Computed values

AM05 gives GaSrSb in P3m1 a calculated minimum vertical band gap of 0.666 eV. HSE06 predicts that ordered GaP₀.₂₅Sb₀.₇₅ in Cm (-2.4% biaxial strain in the (001) plane, other dimensions held) (remark: doubtful) has a calculated minimum vertical band gap of 0.232 eV. r2SCAN predicts that SrGeAs2O8 in C2/m has a calculated minimum vertical band gap of 3.860 eV. TASK gives AlSiCN in P3m1 a calculated minimum vertical band gap of 5.734 eV. r2SCAN predicts that Mg2Cd2SSe3 in P3m1 has a calculated minimum vertical band gap of 1.815 eV. PBEsol predicts that ZnLi₂SiSe₄ in I4̄ has a calculated minimum vertical band gap of 2.639 eV. HSE06 predicts that Cd2Zn3Te5 in I-4m2 (+3.6% shear strain between [100] and [001]) has a calculated minimum vertical band gap of 1.724 eV, a total energy per atom referenced to zero strain of 3.308 meV/atom and a shear component of the stress tensor of 0.936 GPa. In the lab, Cd0.4Zn0.6Te (alloy, zinc blende, F-43m) shows an optical gap of 1.7 eV (film, direct; thermally evaporated, annealed at 400 C in Ar, UV-VIS-NIR spectroscopy). M06 gives CaSr₂O₃ in P3̄m1 (+1% biaxial strain in the (0001) plane) a calculated minimum vertical band gap of 5.795 eV. HSE06 gives HfScYMgO₆ in R3 (-1.2% biaxial strain in the (0001) plane) a calculated minimum vertical band gap of 6.481 eV. r2SCAN predicts that InGa2N3 in P3m1 (+2.4% biaxial strain in the (0001) plane, other dimensions held) has a calculated minimum vertical band gap of 0.665 eV. GW (G0W0 from r2SCAN) predicts that HgLaCsBr₆ in P312 (at 1 GPa) has a calculated minimum vertical band gap of 4.133 eV. evGW@r2SCAN predicts that PdRb₂F₂Cl₂ in Pmm2 has a calculated minimum vertical band gap of 5.980 eV. r2SCAN predicts that TeSe₃O₁₂ in P2 (+1.5% shear strain between [001] and [010]) has a calculated minimum vertical band gap of 1.637 eV. HSEsol gives BaCsCO₃F in P6̄m2 (on the lattice of CsSrCO3F) a calculated minimum vertical band gap of 6.209 eV. HSE06 predicts that PbCsSbBr₆ in P312 has a calculated minimum vertical band gap of 3.503 eV. HSE06 gives Cd₃PbS₄ in Cm (+3% biaxial strain in the (100) plane) a calculated minimum vertical band gap of 2.631 eV, a total energy per atom referenced to zero strain of 8.322 meV/atom and a mean in-plane stress σ∥ (positive = tensile) of 1.407 GPa. PBEsol predicts that SnLi₂Rb₂O₄ in C2/m has a calculated minimum vertical band gap of 2.915 eV. B3LYP gives SnPb₂SSe₂ in I4mm a calculated minimum vertical band gap of 1.007 eV. r2SCAN gives Cs2K2OIBr in I4mm (on the lattice of Cs2Rb2OIBr) a calculated minimum vertical band gap of 1.716 eV. HISS predicts that SnPtS2Se2 in P-3m1 (-1% biaxial strain in the (0001) plane) has a calculated minimum vertical band gap of 2.345 eV. HSE06 gives chalcostibite CuSbS2 in Pnma (-1.5% uniaxial strain along [100]) a calculated minimum vertical band gap of 1.606 eV. In the lab, unstrained CuSbS2 (Pnma) shows a smallest direct gap of 1.6 eV (300 K, optical absorption). M05-2X gives Tl2HSeBr in P21/m (+2.4% biaxial strain in the (001) plane) a calculated minimum vertical band gap of 4.508 eV. HSE06 gives Ca₂SrTe₃ in P3̄m1 a calculated minimum vertical band gap of 3.376 eV. LDA predicts that K₂GeF₂Cl₄ in I4/mmm has a calculated minimum vertical band gap of 2.889 eV.